First-principles data

formula  system  functional  remark  C 1s XPS peak position on a binding-energy scale zeroed at the adsorbate-free surface's vacuum level and calibrated with one measured line [eV]
α-cristobalite SiO2(101) surface with 4.9 single silanol groups per nm²  C atom (in C9H22N3, which has no bond to the surface; bonded to 3 H and C; one of 4 alike) of reacted N,N'-diisopropyl-N'',N''-dimethylguanidine (turned into C9H22N3 (with H from the slab, with no bond to the surface)), coverage 0.61 per nm²  r2SCAN ΔSCF on r2SCAN+rVV10 geometries  its lab check passed, but had no case like this; other products may be lower  290.85